DFT results

O vacancy in the interfacial region of orthorhombic Hf0.5Zr0.5O2(100) on amorphous SiO2, d = 1.8 Å from interface 2 into the orthorhombic Hf0.5Zr0.5O2 layer, nearest neighbours 1 Hf, 2 Zr by r²SCAN (remark: one site in one model; the same calculation in HSE06 missed its lab check) → defect charge transition energy (+1/0) above the valence band edge of orthorhombic Hf0.5Zr0.5O2 3.29 eV, defect charge transition energy (0/-2) above the valence band edge of orthorhombic Hf0.5Zr0.5O2 4.13 eV